{"compound": "HfNNb₂", "space_group": "P4/nmm, tetragonal", "system": "(100) face, 4.9 Å thick", "method": "mBEEF", "work function [eV]": 3.51}
{"compound": "BiSb3Te6", "space_group": "Imm2", "system": "(100) surface, 4.3 Å film", "method": "HISS", "remark": "doubtful", "work function [eV]": 4.11}
{"compound": "GeMnZr", "space_group": "Pnma, orthorhombic", "system": "(010) face, 7.4 Å thick", "method": "SCAN+rVV10", "remark": "doubtful", "work function [eV]": 4.21}
{"compound": "Ag₃Au₄Sn₂", "space_group": "C2/m, monoclinic", "system": "(100) face, 13.1 Å thick", "method": "HSE06", "work function [eV]": 4.31}
{"compound": "AlNiP", "space_group": "F4̄3m, cubic", "system": "(110) face, 15.4 Å thick", "method": "r2SCAN", "work function [eV]": 4.37}
{"compound": "Ag₅Se", "space_group": "P6̄2m, hexagonal", "system": "(101̄0) face, 13.1 Å thick", "method": "HISS", "work function [eV]": 5.09}
{"compound": "WMo2Cr", "space_group": "P4/mmm", "system": "(110) surface, 8.7 Å film", "method": "WC", "work function [eV]": 4.73}
{"compound": "As₂KRh₂", "space_group": "I4/mmm, tetragonal", "system": "(101) face, 11.4 Å thick", "method": "PBEsol", "work function [eV]": 4.24}
{"compound": "Sn2Se3", "space_group": "R-3m", "system": "sheet, 1 layer", "method": "rVV10", "work function [eV]": 5.30}
{"compound": "AgCaF₄", "space_group": "I4₁/a, tetragonal", "system": "(001) face, 10.1 Å thick", "method": "r2SCAN", "work function [eV]": 6.36}
{"compound": "Zr3Fe2Au", "space_group": "P4/mmm", "system": "(101) surface, 11.8 Å film", "method": "r2SCAN", "work function [eV]": 3.76}
{"compound": "CdI2-type HfTe₂", "system": "isolated sheet, 1-layer-thick film", "method": "rev-vdW-DF2", "remark": "doubtful", "work function [eV]": 4.87}
{"compound": "Ag₅BiPd₆", "space_group": "Cmmm, orthorhombic", "system": "(010) face, 18.7 Å thick", "method": "r²SCAN+rVV10", "work function [eV]": 4.68}
{"compound": "Hf4CN3", "space_group": "P-3m1", "system": "(10-10) surface, 13.6 Å film", "method": "HSE06", "work function [eV]": 3.43}
{"compound": "Al₄Pt₂Ti", "space_group": "R3̄m, rhombohedral", "system": "(101̄1) face, 10.9 Å thick", "method": "MVS", "work function [eV]": 4.50}
{"compound": "HfS₂Se₂V", "system": "isolated sheet", "method": "HSE06", "remark": "doubtful", "work function [eV]": 6.16}